DFT results

crystal; space group; case; theory; remark; E_form [eV]
Ti3Mo2Cu; P4/mmm, no. 123; neutral Cu_Mo, 24-atom cell, from the pure elements; BLYP; doubtful: it includes the strain energy of another functional's geometry; -0.2
W5Mo5Ge6; P1; neutral W-on-Mo antisite (6-fold site), 32-atom cell, from the pure elements; HSE06; doubtful: it includes the strain energy of another functional's geometry; 0.5